First-principles data

At the rev-vdW-DF2 level, an ordered monolayer of the carboxylic acid C8H8O2 (R-COOH → RCOO* + ½ H2, R = benzyl) on bare Pt(111) (3.75 molecules per nm², 1 per cell) (remark: this kind of calculation missed its lab check) shows a monolayer thickness (from the uncoated surface's top atom to the molecules', not counting H) of 6.5 Å.

According to r2SCAN+rVV10 on rev-vdW-DF2 geometries, an ordered monolayer of the thiol C12H26S (R-SH → RS* + ½ H2, R = dodecyl) on clean Ru(10-10) (remark: not checked against measurements; a small difference, which magnifies errors) has a reaction energy per added molecule (on going from 3.49 to 4.36 per nm², negative if favourable) of -3.6 eV.

At the rev-vdW-DF2//r2SCAN+rVV10 level, CO on Si(111) terminated by one OH group per surface Si atom (associative (non-dissociative) adsorption at 0.87 nm⁻²) (remark: not checked against measurements; an idealized termination) shows an adsorption energy (negative if bound) of -0.22 eV.

According to PBEsol ΔSCF on r2SCAN+rVV10 geometries, an F atom (bonded to Si of the surface) of reacted WF6 (split into F5W (on N) and F (on Si)) on F- and NH-terminated amorphous Si3N4 (4.3 and 4.3 per nm², respectively) (areal coverage of 0.86 per square nanometer) (remark: not checked against measurements; one small patch, and a learned potential made the glass; the surface is metastable, as it has a lower form; other products may be lower) has a core-level F 1s binding-energy shift (relative to F bonded to W in gaseous WF6) of -2.23 eV.

According to HSE06 on r2SCAN geometries, an H atom (of a hydroxyl; nearest O at 0.971 and 2.38 Å; its O has Ga at 1.87 Å (which has 4 O), Ga at 2.03 Å (5 O)) at interstitial H (charge -1; as a hydroxyl; nearest metals Ga at 2.4 Å, Ga at 2.6 Å, Ga at 2.8 Å, Ga at 2.9 Å and Ga at 3.1 Å) in amorphous ternary oxide containing gallium and zinc in a mole ratio of 2 to 1 (remark: such values missed their lab check, which had only other elements; a learned potential made the glass; metals trap two of the electrons) has a quadrupole coupling C_Q of ²H of 0.281 MHz and a field-gradient asymmetry η of 0.06.

According to PBEsol on HSE06 geometries, a nearest-neighbor H_i–Mg_Al pair in AlN (charge -1, spin 1/2, about Cs symmetry, nucleus: Al with 4 N at 1.87 to 1.90 Å, 4.0 Å from the atom with the most spin) (remark: this charge is never the stable one) has a quadrupole coupling eQVzz/h of ²⁷Al of 1.90 MHz and a net spin on the atom (in its Voronoi cell) of 0.011 electrons.

According to HSE, Ir_Si in zinc-blende Si0.5Ge0.5 (ordered-alloy cell, N↑ − N↓ equivalent to 1 μB with defect charge 0 and 0 μB with defect charge -1) (remark: the same atoms are lower as another defect; the spin is unsure; from an extrapolated curve; such barriers missed their lab check, and real ones can be far lower) has a classical capture barrier from the configuration-coordinate curves (electron capture at charge 0) of 0.02 eV and a classical capture barrier from the configuration-coordinate curves (hole capture at charge -1) of 0.69 eV.

At the DD-r2SCAN level, substitutional technetium on the zinc site in wurtzite zinc(II) oxide [P63mc, hexagonal] (in its lowest form at each charge) (remark: the spin is unsure; not checked against measurements) shows a transition level above valence band (+2/+1) of 2.04 eV, a pressure coefficient of the transition level's height above the valence band (+2/+1) of -2 meV/GPa and a pressure coefficient of the transition level's depth below the conduction band (+2/+1) of 17 meV/GPa.

According to r2SCAN+rVV10, the reaction Ga-O + H2O → Ga-OH + H-O of one molecule with one Ga-O bond in InGaZnO4 in non-crystalline form (at one 2.13 Å bond picked for a low transition state, with the attacked Ga bonded to 5 O, and the leaving O to 2 Zn, 1 In and 1 Ga at angles of 93°, 121° and 129° to the bond, before the molecule comes) (remark: a learned potential made the glass) has a Bader charge of the attacked Ga of 1.94 e and a Bader charge of the leaving O of -1.26 e.

At the GGA-PBEsol level, the band of the antisymmetric Si-O stretch of O bonded to two Si (one mode per cell) at the reacting site after the step O-H* + SiMe3(NC4H8) → O-SiMe2(NC4H8)* + CH4 on α-cristobalite SiO2(101) with 4.9 single silanols per nm² (1.6 nm² cell) (remark: not checked against measurements; the product may have lower forms) shows an infrared intensity (per cell, field normal to the surface) of 200 km/mol.

According to HSE06 ΔSCF on r2SCAN+rVV10 geometries, a C atom (in C6H16HfN2; bonded to 2 H, N and C; one of 2 alike) of the adsorbed product of the step O-H* + O-Hf(NEtMe)3* → (O)2Hf(NEtMe)2* + HNEtMe (earlier: Hf(NEtMe)4 binds at O-H and loses NEtMe as HNEtMe) on hydroxyl-covered monoclinic ZrO2(-111) with a bridging OH density of 4.5 × 10¹⁴ cm⁻² (areal coverage of 0.75 per square nanometer) (remark: not checked against measurements; the product may have lower forms) has a core-level C 1s binding-energy shift (relative to C bonded to 2 H, N and C in gaseous Hf(NEtMe)4) of -0.80 eV.

According to ωB97M-V/SMD//B3LYP-D4, the aqueous oxidation of the Si-H bond of Si(OSiH3)(SiH3)2-H (a cluster model of silicon's native oxide) by H2O2 with HF (3 further explicit waters, etchant at 1 mol/L, its parts already together, multistep oxidation) (remark: this method missed its lab check; the change with temperature is unreliable) has a Gibbs energy barrier at 80 °C (largest rise from the reactants or any minimum reached first) of 125.4 kJ/mol and a log10 of the Eyring rate per bond in s⁻¹ (80 °C, 1 mol/L of preassociated etchant) of -5.7.